Calculated properties

GW (G0W0@HSE06) run on wurtz-stannite Ag₂CdGeS₄ finished: calculated band-gap energy = 1.98 eV [measured: Ag2CdGeS4 (orthorhombic, Pna2_1, Pna21): band gap = 2.32 eV]
DFT-PBEsol run on In1 La3 O1 [R-3m], In-site Tl, substituted fraction x = 1/7 finished: substitutional energy = 0.17 eV